Simulation summary

At the r2SCAN level, the (010) face of AuCuNi3Sn2 in #8 (9.8 Å film) shows a density of states within about 0.2 eV of the Fermi energy of 0.640 states/eV per atom.
At the HSE06 level, the neutral oxygen vacancy (next to 2 Al, 1 Ga and 1 Mg) in ordered Mg0.5Zn0.5GaAlO4 in #44 (28-atom cell, from the pure elements) (remark: doubtful: it includes the strain energy of another functional's geometry) shows a formation enthalpy of 6.33 eV.